* Mo₄S₄Se₃Te [P1, no. 1], substitutional I impurity at the S site (I_S) (site 1 of 4), 1 in every 8 substituted: r2SCAN+D3(BJ)-ATM substitution energy E_sub 1.86 eV
* K₂ZnSi₂O₆ [C222₁, no. 20], substitutional S impurity at the O site (S_O) (site 4 of 4), 1 in every 24 substituted: MACE-MPA-0 (machine-learned potential) substitution energy E_sub 3.00 eV
* PdSO₄ [C2/c, no. 15], substitutional P impurity at the O site (P_O) (site 2 of 2), 1 in every 32 substituted: WC (remark: doubtful: it includes the strain energy of another functional's geometry) substitution energy E_sub 2.64 eV
* Ga₃Al₃N₂P₄ [Pm, no. 6], substitutional Pb impurity at the Ga site (Pb_Ga) (next to 3 N), 1 in every 6 substituted: PET-OMAD-S (machine-learned potential) substitution energy E_sub 2.01 eV
* ZrZn₃ [P6₃/mmc, no. 194], substitutional W impurity at the Zr site (W_Zr), 1 in every 6 substituted: r2SCAN+SOC substitution energy E_sub 2.59 eV
* Y₅C [R3̄m, no. 166], substitutional P impurity at the C site (P_C), 1 in every 4 substituted: HSE06 substitution energy E_sub -1.83 eV
* Ni₂AuIn₂ [P4/mbm, no. 127], substitutional Pb impurity at the In site (Pb_In), 1 in every 12 substituted: r2SCAN+rVV10 substitution energy E_sub 0.67 eV
* AgZn₃InS₅ [P1, no. 1], substitutional Mg impurity at the Zn site (Mg_Zn) (site 1 of 6), 1 in every 12 substituted: HSE06 substitution energy E_sub -1.20 eV
* BeCd4Te5 [Cm], Sb substituting for Te (next to 1 Be), 1 in 15: BEEF-vdW (remark: doubtful: it includes the strain energy of another functional's geometry) substitution energy E_sub 1.55 eV
* Sc5Co2Au [Fmmm], Ni substituting for Au, 1 in 4: PET-OMat-S (machine-learned potential) substitution energy E_sub 1.03 eV
* Ti₂Ag [I4/mmm, no. 139], substitutional Si impurity at the Ag site (Si_Ag), 1 in every 9 substituted: PET-OMat-S (machine-learned potential) substitution energy E_sub -0.66 eV
* CaRhZn [C2/m, no. 12], substitutional Ga impurity at the Zn site (Ga_Zn), 1 in every 12 substituted: SevenNet-l3i5 (machine-learned potential) substitution energy E_sub -0.49 eV